Simulation summary

We ran r2SCAN + one-dimensional multiphonon theory with HSE06 coupling on interstitial H next to O replacing N in beta-trisilicon tetranitride (on the N site with 3 Si neighbours at a mean 1.73 Å, net spin 1 μB at charge -1 and 0 μB at charge -2, in a metastable form at charge -2) (remark: one charge is never the lowest (negative U); the pair isn't bound at some charges; from an extrapolated curve; other routes probably dominate; such values missed their lab check badly, and real capture can be far faster) and found that its direct multiphonon hole capture cross-section at 300 K, charge state -2 is 4.8e-22 cm².
When a vacant Ga site next to S replacing N in wurtzite gallium mononitride [P63mc] (net spin 1 μB at charge -1 and 0 μB at charge -2) is calculated with r2SCAN + one-dimensional multiphonon theory with HSE06 coupling (remark: from an extrapolated curve; other routes probably dominate; such values missed their lab check badly, and real capture can be far faster), the direct multiphonon hole capture cross-section at 300 K, charge state -2 is 1.7e-19 cm².
We ran r2SCAN + one-dimensional multiphonon theory with HSE06 coupling on vanadium replacing Al in rhombohedral perovskite lanthanum aluminium oxide (net spin 2 μB at charge 0 and 3 μB at charge -1) (remark: the carrier changes its orbital on the way; from an extrapolated curve; such values missed their lab check badly, and real capture can be far faster) and found that its σ_n (direct multiphonon, 300 K, q = 0) is 1.5e-16 cm².
When a vacant O site next to N replacing O in β-gallium sesquioxide (on the O site with 4 Ga neighbours at a mean 2.01 Å and the O site with 4 Ga neighbours at a mean 2.01 Å, net spin 1 μB at charge +2 and 0 μB at charge +1, in a metastable form at charge +2) is calculated with HSE06 + one-dimensional multiphonon theory (remark: other routes probably dominate; depends on where the coupling is taken; such values missed their lab check badly, and real capture can be far faster), the σ_n (direct multiphonon, 300 K, q = +2) is 4.3e-19 cm², the σ_n (direct multiphonon, 150 K, q = +2) is 6.4e-20 cm², the σ_n (direct multiphonon, 450 K, q = +2) is 2.8e-18 cm², the direct multiphonon electron capture coefficient at 300 K for the defect in charge state +2 is 9.7e-12 cm³/s and the local Arrhenius activation energy of the electron-capture cross-section σ_n at about 300 K, trap charge +2 before capture is 0.11 eV.
When a vacant O site next to Sc replacing Hf in hafnium zirconate (HfZrO4) [Pc] (on the O site with 2 Hf + 2 Zr neighbours at a mean 2.19 Å, net spin 1 μB at charge -2 and 0 μB at charge -3, in a metastable form at charge -3) is calculated with HSE06 + one-dimensional multiphonon theory (remark: the pair isn't bound at some charges; such values missed their lab check badly, and real capture can be far faster), the σ_n (direct multiphonon, 300 K, q = -2) is 3.7e-20 cm², the σ_n (direct multiphonon, 150 K, q = -2) is 4.6e-22 cm², the σ_n (direct multiphonon, 450 K, q = -2) is 3.2e-19 cm², the direct multiphonon electron capture coefficient at 300 K for the defect in charge state -2 is 3.2e-13 cm³/s and the local Arrhenius activation energy of the electron-capture cross-section σ_n at about 300 K, trap charge -2 before capture is 0.15 eV.
We ran HISS + one-dimensional multiphonon theory with HSE06 coupling on a vacant O site next to S replacing O in m-hafnium(IV) oxide (on the O site with 3 Hf neighbours at a mean 2.08 Å and the O site with 3 Hf neighbours at a mean 2.08 Å, net spin 0 μB at charge 0 and 1 μB at charge -1, in a metastable form at charge 0) (remark: one charge is never the lowest (negative U); near or past the s-wave limit, so it only shows fast capture; such values missed their lab check badly, and real capture can be far faster) and found that its σ_n (direct multiphonon, 300 K, q = 0) is 1.1e-14 cm².
When P replacing O in zincite (zinc monoxide) (net spin 1 μB at charge +6 and 0 μB at charge +5) is calculated with r2SCAN + one-dimensional multiphonon theory with HSE06 coupling (remark: it has rearranged away from the named sites; the same atoms are lower as another defect; an unsure charge correction; one vibration describes it poorly; one charge would lose its carrier to a band; other routes probably dominate; such values missed their lab check badly, and real capture can be far faster), the σ_n (direct multiphonon, 300 K, q = +6) is 5.7e-20 cm².
We ran HISS + one-dimensional multiphonon theory with HSE06 coupling on interstitial Na next to substitutional Au in diamond cubic elemental silicon (net spin 1 μB at charge +1 and 0 μB at charge 0) (remark: the spin is unsure; from an extrapolated curve; such values missed their lab check badly, and real capture can be far faster) and found that its direct multiphonon hole capture cross-section at 300 K, charge state 0 is 1e-15 cm².